Within transition-state theory on rev-vdW-DF2//r2SCAN+rVV10, the etch step (*O)3Si(OH) + COF2(g) → (*O)3SiF + COF(OH)(g) (COF2 replacing OH) on OH-terminated α-cristobalite SiO2(101) (4.9 single silanols/nm²) (lateral cell area of 1.63 nm²) (remark: r2SCAN+rVV10 missed its lab check on barriers) is found to have a log10(rate/s⁻¹) per free site, from the gas at 1 Torr and 25 °C of -12.7, a log10(rate/s⁻¹) per free site, from the gas at 1 Torr and 250 °C of -7.3, a log10(rate/s⁻¹) per free site, from the gas at 1 Torr and 600 °C of -4.3, a log10 of the unimolecular rate constant in s⁻¹ at 25 °C, adsorbed state to transition state of -6.7, a log10 of the unimolecular rate constant in s⁻¹ at 250 °C, adsorbed state to transition state of 0.8 and a log10 of the unimolecular rate constant in s⁻¹ at 600 °C, adsorbed state to transition state of 4.7.
The etch step (*Ge)2(*GeH)GeF + HCl(g) → (*Ge)2GeClF + *GeH2 (HCl breaking the Ge-Ge dimer bond) on Ge(100)-(2×1):H with one H per dimer atom (periodic slab with a lateral area of 1.28 nm²) was studied in transition-state theory on r2SCAN+rVV10 (remark: this method missed its lab check on barriers), where its log10(r/s⁻¹) for barrier crossing per vacant site from the gas at 1 Torr and 25 °C equals -13.7, its log10(r/s⁻¹) for barrier crossing per vacant site from the gas at 1 Torr and 250 °C equals -6.4, its log10(r/s⁻¹) for barrier crossing per vacant site from the gas at 1 Torr and 600 °C equals -2.3, its common logarithm of the rate coefficient in s⁻¹ for crossing the barrier from the adsorbed state at 25 °C equals -9.9, its common logarithm of the rate coefficient in s⁻¹ for crossing the barrier from the adsorbed state at 250 °C equals -0.2 and its common logarithm of the rate coefficient in s⁻¹ for crossing the barrier from the adsorbed state at 600 °C equals 4.9.
The etch step (*N)3Si(NH2) + HF(g) → (*N)2SiF(NH2) + *NH (HF breaking the Si-N back bond, with a neighbouring group of the surface as the proton's relay) on β-phase Si3N4 (10-10) surface functionalized with NH2 at 4.5 groups/nm² and NH at 4.5 groups/nm² (periodic slab with a lateral area of 1.32 nm²) was studied in transition-state theory on HSE06-D3(BJ)//r2SCAN+rVV10 (remark: r2SCAN+rVV10 missed its lab check on barriers), where its log10(r/s⁻¹) for barrier crossing per vacant site from the gas at 1 Torr and 250 °C equals -9.1, its log10(r/s⁻¹) for barrier crossing per vacant site from the gas at 1 Torr and 600 °C equals -4.3, its common logarithm of the rate coefficient in s⁻¹ for crossing the barrier from the adsorbed state at 25 °C equals -22.2, its common logarithm of the rate coefficient in s⁻¹ for crossing the barrier from the adsorbed state at 250 °C equals -7.2 and its common logarithm of the rate coefficient in s⁻¹ for crossing the barrier from the adsorbed state at 600 °C equals 0.8.
Within transition-state theory on r2SCAN+rVV10, the reaction GeH4(g) → GeH3* + H* (dissociative adsorption) at the two atoms of one dimer (bare Ge and bare Ge) on clean Si(001)-2×1 (2.36 nm² cell) (remark: this method missed its lab check on barriers) is found to have a log10(rate/s⁻¹) per free site from the gas at 1 Torr, 400 °C of 1.6, a log10(rate/s⁻¹) per free site from the gas at 1 Torr, 600 °C of 2.0, a log10(rate/s⁻¹) per free site from the gas at 1 Torr, 800 °C of 2.3, a log10(rate/s⁻¹) per free site from the gas at 1 Torr, 1000 °C of 2.5, a log10 of the rate coefficient in s⁻¹ for crossing the barrier out of the adsorbed state at 400 °C of 8.1 and a log10 of the rate coefficient in s⁻¹ for crossing the barrier out of the adsorbed state at 600 °C of 9.1.
Within transition-state theory on RPBE//r2SCAN+rVV10, the reaction SnCl4(g) + H* → SnCl3* + HCl(g) (exchange with a surface group; the two bonds swap partners) at a surface Si atom at a step's edge on H-covered Si(001)-2×1 with unrebonded SB steps (4.73 nm² cell) (remark: not checked against measurements) is found to have a log10(rate/s⁻¹) per free site from the gas at 1 Torr, 400 °C of -16.4, a log10(rate/s⁻¹) per free site from the gas at 1 Torr, 600 °C of -12.0, a log10(rate/s⁻¹) per free site from the gas at 1 Torr, 800 °C of -9.3 and a log10(rate/s⁻¹) per free site from the gas at 1 Torr, 1000 °C of -7.3.
Within transition-state theory on ωB97M-V//r2SCAN+rVV10, the reaction SiCl2(g) + CH3* → CH2(SiHCl2)* (insertion in a surface bond) at a surface Si atom on 4H-SiC(0001) with H on all other sites (H bonded to a neighbouring Si, A = 0.98 nm² per cell) (remark: not checked against measurements) is found to have a log10(rate/s⁻¹) per free site from the gas at 1 Torr, 1100 °C of -5.4, a log10(rate/s⁻¹) per free site from the gas at 1 Torr, 1350 °C of -4.2 and a log10(rate/s⁻¹) per free site from the gas at 1 Torr, 1600 °C of -3.3.
Within transition-state theory on RPBE//r2SCAN+rVV10, the etch step *NH + HCl(g) → Cl (on 1 Al) + *NH-H (HCl splitting its H-Cl bond; once the site has reacted with 1 HCl) on AlN(10-10) (clean surface) (periodic slab with a lateral area of 0.93 nm²) (remark: not checked against measurements) is found to have a log10(r/s⁻¹) for barrier crossing per vacant site from the gas at 1 Torr and 600 °C of 1.8 and a common logarithm of the rate coefficient in s⁻¹ for crossing the barrier from the adsorbed state at 25 °C of 7.0.
Within transition-state theory on r2SCAN+rVV10, the ligand transfer Cl* + HCOOH → HCOO* + HCl, which hands HCOO to a top Hf atom (originally bonded to 4 O and 3 Cl) on chlorine-terminated m-HfO2(-111) with a Cl surface density of 9.2 nm⁻² (lateral cell area of 1.31 nm²) (remark: this method missed its lab check on barriers; a lower path may exist; includes the strain of a crowded layer) is found to have a log10(rate/s⁻¹) per free site, from the gas at 1 Torr and 150 °C of -7.2, a log10(rate/s⁻¹) per free site, from the gas at 1 Torr and 250 °C of -5.6, a log10(rate/s⁻¹) per free site, from the gas at 1 Torr and 350 °C of -4.6, a log10 of the unimolecular rate constant in s⁻¹ at 150 °C, adsorbed state to transition state of -0.4, a log10 of the unimolecular rate constant in s⁻¹ at 250 °C, adsorbed state to transition state of 2.2 and a log10 of the unimolecular rate constant in s⁻¹ at 350 °C, adsorbed state to transition state of 3.9.